Computed values

DFT-r2SCAN gives monoclinic I4PbSn (space group P2/m) an electron band mass of 0.34 m0.

DFT-PBEsol predicts that BaPbTi2O6 (space group P4/mmm) (remark: doubtful) has an electron band mass of 0.63 m0.

DFT-PBEsol predicts that tetragonal barium aluminum tantalate (Ba2AlTaO6) (space group P4/mmm) (remark: doubtful) has an electron band mass of 0.41 m0.

PBE+D3(BJ) gives Sb4Se3SI4 (space group Pm) (-2% uniaxial strain along [100]) an electron band mass of 0.33 m0.